We ran PBEsol on r²SCAN geometries on Na migration by the vacancy mechanism in NbAl3 (I4/mmm) (on Al's site, paired with a vacancy of Al) (remark: not checked against measurements) and found that its solute-vacancy binding energy (positive if they attract) is -0.09 eV.

We ran DFT (r2SCAN) on W migration by the vacancy mechanism in Ni2Al3 (P-3m1) (on Ni's site, paired with a vacancy of Ni) (remark: not checked against measurements) and found that its solute-vacancy binding energy (positive if they attract) is 0.92 eV.

We ran DFT (r2SCAN) on Os migration by the vacancy mechanism in RuSi (Pm-3m) (on Ru's site, paired with a vacancy of Ru) (remark: not checked against measurements) and found that its solute-vacancy binding energy (positive if they attract) is 0.05 eV.

We ran PBEsol on r²SCAN geometries on vacancy-assisted Ni migration in MoC (P6̄m2) (on the C sublattice, in a pair with one C vacancy) (remark: not checked against measurements) and found that its solute-vacancy binding energy (positive if they attract) is 0.27 eV.